Formula	Symmetry	Case	Method	Remark	Mean density of states in a window of roughly ±0.4 eV centred on E_F [states/eV per atom]
Ca2Ag4Zn3Al	C222	Ga substituting for Zn (8-fold site), 1 in 9	r2SCAN	doubtful	0.384